| compound | symmetry | case | functional | remark | result |
|---|---|---|---|---|---|
| Si₃H₈* → SiH₃SiHSiH₃* + H* on Ni/Si-terminated NiSi(111) with 1.3 iPr-amd per nm² | - | 1.54 nm² cell, iPr-amd: N,N'-diisopropylacetamidinate | rev-vdW-DF2 | this method missed its lab check on clean surfaces' barriers; a lower path, on which other bonds change too, may exist | apparent activation barrier, referenced to the gas-phase reactant -0.06 eV |
| ruthenium (10-10) surface, bare before adsorption, with 4.4 × 10¹⁴ I atoms/cm² adsorbed | - | reaction I(g) → I(surface), cell area 0.92 nm² | rev-vdW-DF2//r2SCAN+rVV10 | r2SCAN+rVV10 missed its lab check; r2SCAN+rVV10's magnetism here may be an artefact | ΔEr averaged over coverage from 0 to this value -3.59 eV |
| amorphous Al₂O₃ with 7.2 OH groups/nm² | - | N atom (in NH; bonded to H, and to O of the surface; accepting an H bond from O) of reacted atomic N (turned into NH (with H from the slab, on O)), adsorbed at an areal density of 0.90/nm² | HSE06 ΔSCF on r2SCAN+rVV10 geometries | its lab check passed, but had no case like this; one small patch, and a learned potential made the glass; the surface is metastable, as it has a lower form; other products may be lower; less sure, as electrons probably drifted into a level that the hole pulls down; about the mean of a spin-split line | N 1s core ionization energy (relative to the vacuum level of the surface with no adsorbate, calibrated using one experimental peak) 405.44 eV |
| CaF2 | Fm-3m | He migration by the interstitial mechanism, path: the lowest for long-range travel, charge 0 | r2SCAN | not checked against measurements | diffusion barrier at -1.5% volume change under isotropic (hydrostatic) strain 1.606 eV; diffusion barrier at +1.5% volume change under isotropic (hydrostatic) strain 1.501 eV; migration energy at -2% biaxial strain in the (001) plane for the most favorable orientation 1.623 eV; Em under [110] uniaxial stress at -1% strain (most favourable orientation) 1.557 eV; Em under [110] uniaxial stress at +1% strain (most favourable orientation) 1.529 eV |